| compound | symmetry | method | D(E) averaged from about 0.4 eV below to about 0.4 eV above EF [states/eV per atom] |
|---|---|---|---|
| trigonal Al3N2As | P3m1, #156 | HSE | 0.068 |